one adsorbed Al atom at an A-type step (square microfacet) of Al(111) with an alternating Al–In step edge
functional: transition-state theory on RPBE with r²SCAN+rVV10's prefactor
remark: the same calculation in r2SCAN+rVV10 missed its lab check on barriers; the adatom is metastable, as it's lower once it enters or rearranges the surface; the added element's arrangement is assumed; the prefactor is assumed, and may be tenfold off; only a scale, as the barrier is under 3 kT
k_ex,down per path (T = 25 °C): 3.5e+11 s⁻¹
k_ex,down per path (T = 100 °C): 5.5e+11 s⁻¹
k_ex,down per path (T = 250 °C): 9.3e+11 s⁻¹
k_ex,down per path (T = 400 °C): 1.3e+12 s⁻¹

single Fe atom adsorbed at a close-packed step of Au(100)
functional: transition-state theory on RPBE with r²SCAN+rVV10's prefactor
remark: the same calculation in r2SCAN+rVV10 missed its lab check on barriers; the prefactor is assumed, and may be tenfold off
k_ex,down per path (T = 25 °C): 3.2e+10 s⁻¹
k_ex,down per path (T = 100 °C): 8.8e+10 s⁻¹

single Ir atom adsorbed at an A-type, square-microfaceted step of Pd(111)
functional: transition-state theory on r²SCAN+rVV10 with PBEsol's prefactor
remark: this method missed its lab check on barriers; the adatom is metastable, as it's lower once it enters or rearranges the surface; functionals disagree on its spin; the slab's magnetism may be an artefact; the prefactor is assumed, and may be tenfold off; only a scale, as the barrier is under 3 kT
k_ex,down per path (T = 25 °C): 9.6e+11 s⁻¹
k_ex,down per path (T = 100 °C): 1.1e+12 s⁻¹
k_ex,down per path (T = 250 °C): 1.4e+12 s⁻¹
k_ex,down per path (T = 400 °C): 1.5e+12 s⁻¹

single Fe atom adsorbed at an A-type, square-microfaceted step of Ni(111)
functional: transition-state theory on r²SCAN+rVV10 with RPBE's prefactor
remark: this method missed its lab check on barriers; the prefactor is assumed, and may be tenfold off
k_ex,down per path (T = 25 °C): 150000 s⁻¹
k_ex,down per path (T = 100 °C): 4.3e+06 s⁻¹
k_ex,down per path (T = 250 °C): 1.9e+08 s⁻¹
k_ex,down per path (T = 400 °C): 1.6e+09 s⁻¹

a single Sb adatom at an A step (with a square microfacet) of Pt(111)
functional: transition-state theory on r²SCAN+rVV10 with PBEsol's prefactor
remark: this method missed its lab check on barriers; the slab's magnetism may be an artefact; the prefactor is assumed, and may be tenfold off
k_ex,down per path (T = 25 °C): 1500 s⁻¹
k_ex,down per path (T = 100 °C): 110000 s⁻¹
k_ex,down per path (T = 250 °C): 1.4e+07 s⁻¹
k_ex,down per path (T = 400 °C): 2e+08 s⁻¹

single Au atom adsorbed at an A-type, square-microfaceted step of Ti(0001)
functional: transition-state theory on RPBE with PBEsol's prefactor
remark: the same calculation in r2SCAN+rVV10 missed its lab check on barriers; the prefactor is assumed, and may be tenfold off
k_ex,down per path (T = 25 °C): 5100 s⁻¹
k_ex,down per path (T = 100 °C): 260000 s⁻¹
k_ex,down per path (T = 250 °C): 2.3e+07 s⁻¹
k_ex,down per path (T = 400 °C): 2.7e+08 s⁻¹

a single Bi adatom at an A step (with a square microfacet) of Ag(111)
functional: transition-state theory on r²SCAN+rVV10
remark: this method missed its lab check on barriers; the prefactor is assumed, and may be tenfold off; only a scale, as the barrier is under 3 kT
k_ex,down per path (T = 100 °C): 6.7e+10 s⁻¹
k_ex,down per path (T = 250 °C): 1.6e+11 s⁻¹
k_ex,down per path (T = 400 °C): 2.5e+11 s⁻¹

single Ru atom adsorbed at a close-packed step of Nb(110)
functional: transition-state theory on PBEsol
remark: the same calculation in r2SCAN+rVV10 missed its lab check on barriers; the adatom is metastable, as it's lower once it enters or rearranges the surface; the prefactor is assumed, and may be tenfold off
k_ex,down per path (T = 25 °C): 360000 s⁻¹
k_ex,down per path (T = 100 °C): 7.8e+06 s⁻¹
k_ex,down per path (T = 250 °C): 2.6e+08 s⁻¹
k_ex,down per path (T = 400 °C): 1.8e+09 s⁻¹

single Al atom adsorbed at a close-packed step of Ta(110)
functional: transition-state theory on r²SCAN+rVV10 with PBEsol's prefactor
remark: this method missed its lab check on barriers; the program warned about an electronic state; the slab's magnetism may be an artefact; the prefactor is assumed, and may be tenfold off
k_ex,down per path (T = 25 °C): 68000 s⁻¹
k_ex,down per path (T = 100 °C): 2.5e+06 s⁻¹
k_ex,down per path (T = 250 °C): 1.6e+08 s⁻¹
k_ex,down per path (T = 400 °C): 1.5e+09 s⁻¹

single Au atom adsorbed at an A-type, square-microfaceted step of Rh(111)
functional: transition-state theory on RPBE with PBEsol's prefactor
remark: the same calculation in r2SCAN+rVV10 missed its lab check on barriers; the prefactor is assumed, and may be tenfold off
k_ex,down per path (T = 25 °C): 0.014 s⁻¹
k_ex,down per path (T = 100 °C): 8.7 s⁻¹
k_ex,down per path (T = 250 °C): 13000 s⁻¹
k_ex,down per path (T = 400 °C): 790000 s⁻¹